Crystal  Symmetry  Theory  Remark  Result
ordered Zr0.25Ti0.75C  Pmmm  hybrid DFT (HSE06)  -  DOS near E_F (about ±0.2 eV) 0.086 states/eV per atom
Ag1 Pd1 Zr4  Cmmm  DFT (r2SCAN)  without LO-TO splitting  highest optical phonon frequency at Γ 217 cm^-1